Computed values

Task: estimate the DFT (LDA) result for AgMgSn intermetallic [I4mm, no. 107].
Answer: formation energy -0.1 eV atom⁻¹